First-principles data

Compound & Space group & Method & ħω_p [eV] & Fermi velocity v$_F$ (rms) [×10⁵ m/s] & ρλ [×10⁻¹⁶ Ω m²] & Lowest Drude plasma frequency [eV] & Maximum Drude plasma frequency [eV] & Resistivity scaling figure of merit ρλ for the best axis [×10⁻¹⁶ Ω m²] \\
\hline
Sr$_3$Ni$_2$Si$_3$ & No. 63 & r²SCAN & 3.08 & 3.76 & 21.3 & 1.51 & 4.15 & 11.9 \\
Y2CoIn & P4/mmm & r²SCAN & 3.89 & 5.49 & 19.0 & 2.98 & 4.27 & 15.6 \\
ScCo$_2$RhC & No. 123 & r²SCAN & 1.35 & 2.19 & 66.1 & 1.25 & 1.40 & 60.5 \\
NaAg$_5$Cl$_8$ & No. 82 & r²SCAN+rVV10 & 1.43 & 1.48 & 39.0 & 1.10 & 1.57 & 31.4 \\
Ta$_5$VSn$_2$ & No. 115 & r²SCAN & 2.41 & 2.13 & 19.9 & 2.29 & 2.62 & 18.3 \\
Sc5Sn2Si2 & Cmce & r²SCAN & 2.34 & 3.55 & 33.2 & 1.55 & 2.95 & 22.2 \\
Sr2Au & Pnnm & r²SCAN & 3.22 & 5.44 & 26.5 & 2.73 & 3.48 & 23.3 \\
Ag14AlSn & Amm2 & r²SCAN & 6.23 & 9.78 & 13.5 & 5.73 & 6.70 & 12.7 \\
SrYGa$_3$ & No. 63 & r²SCAN & 2.29 & 3.16 & 32.8 & 1.59 & 2.74 & 24.4 \\
LaRhPtGa$_2$ & No. 129 & r²SCAN & 4.58 & 4.57 & 11.5 & 2.97 & 5.20 & 8.70 \\
Zr$_6$FeZn$_5$ & No. 71 & r²SCAN & 2.27 & 2.38 & 24.7 & 2.13 & 2.44 & 21.4 \\
Sc$_3$NiCu$_2$Zn$_3$ & No. 189 & r²SCAN & 4.47 & 4.02 & 11.0 & 3.88 & 5.46 & 7.12 \\
Ag2Zn9Al & P4/mmm & r²SCAN & 8.35 & 11.8 & 8.86 & 7.11 & 8.91 & 7.97 \\
LiBaGe$_2$ & No. 62 & r²SCAN & 2.88 & 6.24 & 38.9 & 0.87 & 3.60 & 24.0 \\
NiPt$_7$Cu$_4$ & No. 164 & r²SCAN & 6.63 & 6.36 & 7.97 & 3.79 & 7.67 & 6.03 \\
Y$_5$Ni$_2$Au$_2$ & No. 64 & r²SCAN & 2.08 & 2.44 & 30.6 & 1.65 & 2.32 & 25.7 \\
Sc4Pd3Au & R-3m & r²SCAN & 5.63 & 6.09 & 9.82 & 5.46 & 5.71 & 9.60 \\
La$_3$Cu$_4$In$_2$ & No. 12 & r²SCAN & 2.99 & 3.45 & 20.8 & 2.41 & 3.66 & 14.9 \\
Y$_3$Pd & No. 62 & r²SCAN & 1.53 & 1.66 & 37.9 & 1.49 & 1.61 & 34.2 \\
Sc$_3$RuPt$_2$ & No. 164 & r²SCAN & 5.68 & 5.80 & 9.65 & 5.63 & 5.70 & 9.59 \\
VMo$_3$Se$_8$ & No. 187 & r²SCAN+rVV10 & 0.26 & 1.17 & 971 & 0.07 & 0.31 & 668 \\
Sr3Ag4In4 & Immm & r²SCAN & 4.54 & 6.01 & 15.7 & 3.54 & 5.11 & 12.9 \\
MgNi$_6$P$_4$ & No. 187 & r²SCAN & 3.38 & 3.26 & 15.1 & 2.97 & 4.07 & 11.4 \\
HfIrPtCu & No. 47 & r²SCAN & 3.24 & 5.78 & 31.3 & 2.98 & 3.46 & 28.2 \\
Mg$_8$Ga$_3$ & No. 2 & r²SCAN & 4.62 & 7.57 & 18.4 & 4.49 & 4.78 & 17.3 \\
CaLa$_2$Cu & No. 99 & r²SCAN & 3.52 & 3.76 & 15.9 & 2.92 & 3.78 & 13.6 \\
Y$_3$Pd$_4$Sn & No. 6 & r²SCAN & 3.39 & 4.22 & 19.5 & 2.73 & 3.78 & 16.0 \\
Ca$_2$Ru$_3$Ir$_2$B$_4$ & No. 69 & r²SCAN & 3.25 & 3.11 & 16.7 & 2.92 & 3.71 & 14.5 \\
ZrPt3Si2 & C2/m & r²SCAN & 1.84 & 2.80 & 43.3 & 1.45 & 2.31 & 27.9 \\
La$_5$Ga$_2$Sb & No. 140 & r²SCAN & 1.68 & 2.09 & 39.6 & 1.56 & 1.91 & 32.0 \\
CrPd9Zn2 & P4/mmm & r²SCAN & 3.67 & 2.66 & 11.6 & 3.04 & 3.94 & 10.6 \\
CaHf$_2$Ir$_3$ & No. 123 & r²SCAN & 4.35 & 5.49 & 15.5 & 3.36 & 5.85 & 9.74 \\